Computed values

Compound & Symmetry & Case & Method & Remark & Result & observed \\
\hline
Hf$_{3}$Te$_{2}$ & I4/mmm, No. 139 & $\mathrm{In_{Hf}}$ (10-fold site), 1 in 15 & rev-vdW-DF2 & - & density of states within about 0.4 eV of the Fermi energy 0.564 states/eV per atom & - \\
AgSr$_{4}$ & I4/m, No. 87 & (001) surface, 8.1 Å film & rev-vdW-DF2 & doubtful & density of states within about 0.2 eV of the Fermi energy 1.014 states/eV per atom & - \\
CaPtZn$_{3}$ & - & slab cut parallel to the (110) plane, about 10 Å thick ({112} on the underlying tetragonal axes), with Ba for the outermost Ca & DFT-PBEsol & - & workfunction 2.9 eV & - \\
CdGeN2 & I-42d & (110) surface, 6.9 Å film & r2SCAN+D3(BJ) & - & surface energy γ 1.9 J/m² & - \\
α-tungstic oxide & P4/nmm, No. 129 & - & DFT-PBEsol & - & computed bandgap 0.5 eV & WO3 (P21/c): band gap 2.8 eV (n-type) \\
Ge$_{2}$Pd$_{7}$Sc & I4/mmm, No. 139 & (100) surface, 8.0 Å film & DFT-r2SCAN & - & average distance from each atom to its closest neighbor 2.526 Å; film thickness t from the outermost nuclear positions 6.233 Å; shortest interatomic distance d$_{min}$ 2.447 Å & - \\
TiMnRhGe & - & (110) film, about 13 Å thick, with Si for the outermost Ge & DFT-PBEsol & - & density of states within about 0.2 eV of the Fermi energy 0.496 states/eV per atom; spin polarization around the Fermi energy -43.81 %; largest local spin magnetic moment μ$_{spin}$ 2.702 μ_B & - \\
La$_{6}$O$_{12}$Ta & R-3, No. 148 & neutral $\mathrm{V_{O}}$ (next to 4 La), 38-atom cell, from the pure elements & DFT-PBEsol & - & formation energy -0.1 eV & - \\